Calculated properties

## Ir5Al4Si [R-3m, No. 166]
DFT (r2SCAN) results
remark: the magnetic order is undecided
maximum local magnetic moment: 0.29 Bohr magnetons
saturation magnetic polarisation J_s: 0.10 T
magnitude of the spin polarisation of the Fermi-level density of states: 65 %
E(lowest non-FM order) − E(FM): 4 meV per magnetic atom

## Ag24Si7BO32 [R3]
DFT (r2SCAN) results
remark: the magnetic order is undecided
maximum local magnetic moment: 0.23 Bohr magnetons
saturation magnetic polarisation J_s: 0.11 T
magnitude of the spin polarisation of the Fermi-level density of states: 10 %
E(lowest non-FM order) − E(FM): 3 meV per magnetic atom

## CuPt-ordered GaAlAs2 [R3m], (01-18) surface
DFT (r2SCAN) results
surface energy γ: 0.8 J m⁻²

## LiMg2AlTeSe3 [Pmn21, No. 31]
hybrid DFT (HSE06) results
theoretical band gap: 3.6 eV